DFT results

| crystal | space group | functional | calculated bandgap energy [eV] |
|---|---|---|---|
| barium vanadium sulfide (BaVS3) | C2/c, #15 | DFT-r2SCAN | 0.47 |
| Cs2RbAsF6 | Fm-3m, #225 | DFT-HSE06 | 5.74 |
| CoWCl5 | R3m, #160 | r2SCAN+U+rVV10 | 2.80 |
| RbPt2RhS6 | P-31m | DFT-HSE06 | 2.49 |
| lead fluoroiodide (PbIF) | Pnma, #62 | DD-RSH-CAM with spin-orbit coupling | 3.44 |
| Bi4SnTe7 | P-3m1, #164 | DFT-HSE06 | 0.68 |
| Na2FeSe2 | Ibam, #72 | r2SCAN+rVV10 | 1.28 |
| Ba2CrWO6 | I4/mmm, #139 | DFT-r2SCAN | 0.27 |
| KAuTe | P63/mmc, #194 | r2SCAN+rVV10 | 0.00 |
| TlInSi2Se6 | P1 | DFT-HSE06 | 3.20 |
| NaHg2TaF6 | Fm-3m, #225 | DFT-HSE06 | 3.72 |
| Sr2Bi2Sn3I10 | R-3m | DFT-HSE06 | 0.45 |